BiSc2RuO8 in Cmmm, #65 / DFT (r2SCAN) / stiffness coefficient c44 54.4 GPa / stiffness coefficient c55 103 GPa / stiffness coefficient c66 31.2 GPa
Zr2Se3 in C2/m, #12 / DFT (r2SCAN) / stiffness coefficient c46 14.9 GPa
MnPd5In4 in P4/mmm / DFT (r2SCAN) / DOS at EF 0.35 per eV per atom
Th8In in I4/mmm, #139 / DFT (r2SCAN) / E_form -0.05 eV atom⁻¹
Co3OF5 in P-1, #2 / r2SCAN+U / ratio of bulk modulus to shear modulus 3.03 / longitudinal wave speed cL 6.12 km/s / shear sound velocity 2.93 km/s / Debye-averaged speed of sound 3.29 km/s / TD 437 K / minimal lattice thermal conductivity (k_min) 1.3 W/(m·K)
MgPdZnGa2 in P21/m, #11 / DFT (r2SCAN) / CIE L* 83 / redness (a*) 3 / b* value -3 / chroma in the CIE L*a*b* colour space 4
α-B6O / DFT (r2SCAN) / r2SCAN gap without SOC 2.13 eV
CuAgIn in Pnma, #62 / DFT (r2SCAN) / absorption cross section per unit volume of a small sphere in water from 400 to 700 nm 13 μm²/μm³ / absorption cross section per unit volume of a small sphere in water from 700 to 1350 nm 3.3 μm²/μm³
ordered MoTe0.5Se1.5 in P-6m2, #187 / r2SCAN+rVV10 shifted to the HSE06 gap / ordinary index no at 589 nm (E ⊥ c) 4.86 / nc(589 nm) 3.72
MnPt6In in Fm-3m / DFT (r2SCAN) / unscreened plasma energy of the conduction electrons 4.85 eV / localised surface plasmon Q factor (−ε1/ε2) for 633 nm light 0.11 / αs (opaque sample) 35 % / fraction of daylight transmitted by a 10-nm-thick film 13 % / mean imaginary part of the interband dielectric function from 800 to 2500 nm 44
YNiF5 in C2/c, #15 / hybrid DFT (HSE06) / computed energy gap 6.36 eV
InGeSe in R-3m, #166 / r2SCAN+rVV10 / m* of holes parallel to the (001) plane 1.3 m₀ / hole effective mass along the c axis 0.076 m₀
Y4Mg3Ru in P4/mmm, #123 / DFT (r2SCAN) / Drude plasma energy ħΩ_p 3.27 eV / Fermi-surface rms average of vF 3.79 ×10⁵ m/s / ρ0 × λ 19.4 ×10⁻¹⁶ Ω m² / lowest free-carrier plasma energy 3.15 eV / ωp,max 3.32 eV / ρλ along the most favorable axis 19.3 ×10⁻¹⁶ Ω m²
RbV2SbO8 in C2/m, #12 / hybrid DFT (HSE06) / computed smallest direct gap 4.65 eV / computed band gap with SOC 4.37 eV / computed direct band gap with SOC 4.65 eV
CaMg4Rh in Pmma, #51 / DFT (r2SCAN) / imaginary dielectric function ε2 (interband only) at 0.5 eV 110 / imaginary dielectric function ε2 (interband only) at 0.75 eV 61 / imaginary dielectric function ε2 (interband only) at 1 eV 37 / imaginary dielectric function ε2 (interband only) at 1.25 eV 20 / imaginary dielectric function ε2 (interband only) at 1.5 eV 13 / imaginary dielectric function ε2 (interband only) at 2 eV 8.5
Fe2PtGa in P4/mmm, #123 / DFT (r2SCAN) / saturation magnetisation μ_0M_s 1.22 T / degree of spin polarisation at the Fermi energy -40 %